| compound | symmetry | functional | result |
|---|---|---|---|
| TlScTeO₆ | P321 | HSE06 | computed lowest direct bandgap 3.05 eV; computed band gap with SOC 2.97 eV |
| RuAl₃Ge₂ | Pbcn | r2SCAN | total magnetic moment per atom 0.0 μ_B/atom |
| Mg₃AsP | P3m1 | HSE06 with spin-orbit coupling where it matters, at 300 K | valence-band DOS effective mass md* from HSE06 0.62 m_0 |
| La₂Hf₃NTe₂ | I4/mmm | r2SCAN | cell volume per atom 25 Å³ per atom |